Simulation summary

Cl-covered Si(001)-2×1, strained by +3.0% in its plane, reaction GeH4(g) + Cl* → H* + GeH3Cl(g) (exchange with a surface group; the two bonds swap partners) at a surface Si atom, 2.51 nm² cell | transition-state theory on ωB97M-V//r2SCAN+rVV10 (remark: not checked against measurements) | log rate (base 10, s⁻¹ per free site) with the gas at 1 Torr as the initial state, at 400 °C: -7.6 | log rate (base 10, s⁻¹ per free site) with the gas at 1 Torr as the initial state, at 600 °C: -5.0 | log rate (base 10, s⁻¹ per free site) with the gas at 1 Torr as the initial state, at 800 °C: -3.4 | log rate (base 10, s⁻¹ per free site) with the gas at 1 Torr as the initial state, at 1000 °C: -2.3
H/Ge(001)-(2×1), H-covered everywhere but the reaction site, reaction Si3H8(g) → Si2H5* + SiH3* (dissociative adsorption) at the two atoms of one dimer (bare Ge and bare Ge), 2.56 nm² cell | transition-state theory on HSE06-D3(BJ)//r2SCAN+rVV10 with a ωB97M-V cluster correction (remark: r2SCAN+rVV10 missed its lab check on barriers; one fragment hasn't reached its own site) | log rate (base 10, s⁻¹ per free site) with the gas at 1 Torr as the initial state, at 300 °C: 2.7 | log rate (base 10, s⁻¹ per free site) with the gas at 1 Torr as the initial state, at 400 °C: 2.3 | log rate (base 10, s⁻¹ per free site) with the gas at 1 Torr as the initial state, at 500 °C: 2.0 | log10 of the surface reaction rate constant in s⁻¹, starting from the adsorbed state, at 300 °C: 9.0 | log10 of the surface reaction rate constant in s⁻¹, starting from the adsorbed state, at 400 °C: 9.4 | log10 of the surface reaction rate constant in s⁻¹, starting from the adsorbed state, at 500 °C: 9.7
OH-functionalized amorphous SiO2 at 4.1 OH/nm², etch step (*O)2SiF2 + CH2F2(g) → (*O)SiF3 + *OCH2F (CH2F2 breaking the Si-O back bond; once the site has reacted with 1 HF), at the Si that starts bonded to F at 1.57, F at 1.58, O at 1.60 and O at 1.61 Å, whose 1.61 Å bond breaks, 1.45 nm² cell | transition-state theory on r2SCAN+rVV10 (remark: this method missed its lab check on barriers; one patch of a glass that a learned potential made; one site of one small amorphous model; the surface is metastable, as it has a lower form) | log10 of the rate of passage through the TS in s⁻¹ per free site from the gas-phase reactant at 1 Torr and 25 °C: -29.7 | log10 of the rate of passage through the TS in s⁻¹ per free site from the gas-phase reactant at 1 Torr and 250 °C: -16.4 | log10 of the rate of passage through the TS in s⁻¹ per free site from the gas-phase reactant at 1 Torr and 600 °C: -9.1 | log10 k (k in s⁻¹, reaction from the adsorbed state, 25 °C): -26.4 | log10 k (k in s⁻¹, reaction from the adsorbed state, 250 °C): -10.2 | log10 k (k in s⁻¹, reaction from the adsorbed state, 600 °C): -1.5
β-Si3N4(0001) passivated by 6.0 NH2 and 6.0 NH per nm², etch step (*N)2(*NH)Si(NH2) + HF(g) → (*N)2(*NH)SiF + NH3(g) (HF replacing NH2), 1.50 nm² cell | transition-state theory on RPBE//r2SCAN+rVV10 (remark: r2SCAN+rVV10 missed its lab check on barriers) | lg(r/s⁻¹) per free surface site at 250 °C, starting from the gas at a pressure of 1 Torr: -5.9 | lg(r/s⁻¹) per free surface site at 600 °C, starting from the gas at a pressure of 1 Torr: -2.5 | log10 of the surface reaction rate constant in s⁻¹ at 25 °C, from the adsorbed state: -9.8 | log10 of the surface reaction rate constant in s⁻¹ at 250 °C, from the adsorbed state: -0.2 | log10 of the surface reaction rate constant in s⁻¹ at 600 °C, from the adsorbed state: 4.9
clean Si(001)-2×1, with one Ge atom just under the site, reaction Si2H6(g) → Si2H5* + H* (dissociative adsorption) at the two atoms of one dimer (bare Si and bare Si), 2.36 nm² cell | transition-state theory on rev-vdW-DF2//r2SCAN+rVV10 (remark: r2SCAN+rVV10 missed its lab check on barriers) | log rate (base 10, s⁻¹ per free site) with the gas at 1 Torr as the initial state, at 400 °C: 3.3 | log rate (base 10, s⁻¹ per free site) with the gas at 1 Torr as the initial state, at 600 °C: 2.9 | log rate (base 10, s⁻¹ per free site) with the gas at 1 Torr as the initial state, at 800 °C: 2.6 | log rate (base 10, s⁻¹ per free site) with the gas at 1 Torr as the initial state, at 1000 °C: 2.4 | log10 of the surface reaction rate constant in s⁻¹, starting from the adsorbed state, at 400 °C: 9.9 | log10 of the surface reaction rate constant in s⁻¹, starting from the adsorbed state, at 600 °C: 10.3
AlN (0001) surface, 2×2, Al adatoms, otherwise adsorbate-free, reaction C3H8(g) → CH(CH3)2* + H* (dissociative adsorption; CH(CH3)2 goes to the Al rest atom and H to the Al adatom) at an adatom and the nearest rest atom (bare Al and bare Al), 1.00 nm² cell | transition-state theory on ωB97M-V//r2SCAN+rVV10 (remark: r2SCAN+rVV10 missed its lab check on barriers) | log rate (base 10, s⁻¹ per free site) with the gas at 1 Torr as the initial state, at 1100 °C: -0.9 | log rate (base 10, s⁻¹ per free site) with the gas at 1 Torr as the initial state, at 1350 °C: -0.4 | log rate (base 10, s⁻¹ per free site) with the gas at 1 Torr as the initial state, at 1600 °C: 0.1
bare α-Al2O3(0001), etch step *AlF + HF(g) → *AlF-F + H (on 1 O) (HF splitting its H-F bond; once the site has reacted with 1 HF), 1.37 nm² cell | transition-state theory on HSE06-D3(BJ)//r2SCAN+rVV10 (remark: not checked against measurements; a barrierless path may exist) | lg(r/s⁻¹) per free surface site at 250 °C, starting from the gas at a pressure of 1 Torr: 2.4 | lg(r/s⁻¹) per free surface site at 600 °C, starting from the gas at a pressure of 1 Torr: 2.1 | log10 of the surface reaction rate constant in s⁻¹ at 25 °C, from the adsorbed state: 2.9 | log10 of the surface reaction rate constant in s⁻¹ at 250 °C, from the adsorbed state: 6.6 | log10 of the surface reaction rate constant in s⁻¹ at 600 °C, from the adsorbed state: 8.6
clean (110)-oriented InP surface, reaction H2O(g) → OH* + H* (dissociative adsorption; OH goes to the In atom and H to the P atom) at two top atoms that surface each other across a trough (bare In and bare P), 1.47 nm² cell | transition-state theory on RPBE//r2SCAN+rVV10 (remark: r2SCAN+rVV10 missed its lab check on barriers) | lg(r/s⁻¹) per vacant site for reaction from the gas phase at 400 °C and 1 Torr: 0.3 | lg(r/s⁻¹) per vacant site for reaction from the gas phase at 550 °C and 1 Torr: 0.8 | lg(r/s⁻¹) per vacant site for reaction from the gas phase at 700 °C and 1 Torr: 1.1 | base-10 logarithm of the forward reaction rate constant (s⁻¹) from the adsorbed complex at 400 °C: 7.6 | base-10 logarithm of the forward reaction rate constant (s⁻¹) from the adsorbed complex at 550 °C: 8.6 | base-10 logarithm of the forward reaction rate constant (s⁻¹) from the adsorbed complex at 700 °C: 9.3